DFT results

We ran hybrid DFT (HSE06) on tetragonal Li₂TaNbO₆ (space group P4/mmm) and found that its theoretical VBM–CBM gap is 2.9 eV.

We ran AM05 on rhombohedral Sc₃Al₂N₅ (space group R-3m) (-3% biaxial strain in the (0001) plane) and found that its theoretical VBM–CBM gap is 0.3 eV.

We ran DFT (PBEsol) on monoclinic PdNiSi₂ (space group P2₁) (-2.25% uniaxial strain along [001], other dimensions held) and found that its theoretical VBM–CBM gap is 0.0 eV.

We ran AM05 on coesite (SiO₂) (space group C2/c) (-1.5% biaxial strain in the (001) plane) and found that its theoretical VBM–CBM gap is 5.9 eV. In the lab, unstrained SiO2 (amorphous) shows a band gap of 8.9 eV (approximate).

When monoclinic AlGaP₂O₈ (space group C2) is calculated with DFT (LDA), the theoretical VBM–CBM gap is 4.9 eV.

When orthorhombic AlB₂P₃ (space group Cmcm) is calculated with HSE06@PBE, the theoretical VBM–CBM gap is 1.0 eV.

When rhombohedral CsLaCl₄ (space group R-3m) is calculated with hybrid DFT (HSE06), the theoretical VBM–CBM gap is 6.1 eV.

When a nanosheet of CdZnCl₄ (+1% biaxial strain in its plane) is calculated with PW91, the theoretical VBM–CBM gap is 3.9 eV.